DFT results

Mg5Ag4Zn (space group P4/mmm, no. 123), (101) surface plane, t_film = 9.8 Å | r2SCAN+rVV10 | density of states within about 0.2 eV of the Fermi energy: 0.380 states/eV per atom
ScSb5Se3Te6 (space group Cm, no. 8), free-standing 2D crystal, N = 2 layers | rVV10 (remark: doubtful) | E_vac − E_CBM: 4.89 eV